Computed values

With GGA-PBEsol, we obtain for the band of the Si-O stretch of OH bonded to Si (mixed with the motion of the slab's own bonds; bend of OH bonded to Hf and Si; 5 modes per cell) at the reacting site after the step O-H* + Hf(OMe)4 → O-Hf(OMe)3* + MeOH on Q³ α-cristobalite SiO2(101) surface (4.9 SiOH nm⁻²) (in-plane cell area of 1.6 nm²) (remark: the product may have lower forms) a mean length of the stretching bonds of 1.625 Å.